Cu9Al3Ge (P-43m)
functional: r²SCAN
width of the energy window where the principal components of Re ε differ in sign: 0.00 eV
C*ab: 3
CIELAB lightness: 84
a* value: 1
CIELAB yellow-blue coordinate b*: 3
minimum plasma energy over polarizations: 3.65 eV

PbBi4Sb4Se (I4, #79)
functional: r2SCAN+rVV10
width of the energy window where the principal components of Re ε differ in sign: 0.11 eV
C*ab: 0.0
CIELAB lightness: 92
a* value: 0.00
CIELAB yellow-blue coordinate b*: 0.0
solar absorptance of a flat surface: 23 %